Computed values

Task: estimate the optB88-vdW result for V_{Br} (q = 0) in Sr4BiTe2Br (space group I4/mmm) (32-atom supercell) (remark: doubtful: a missing or small moment may come from starting with too little spin, or none).
Answer: total spin magnetic moment of the cell 0.000 Bohr magnetons and maximum spin magnetic moment on a single atom 0.000 Bohr magnetons

Q: What does DFT (r2SCAN) give for the (11-20) surface of Th2N2Se (space group P-3m1) (6.0 Å film)?
A: The theoretical minimum direct band gap is 1.827 eV.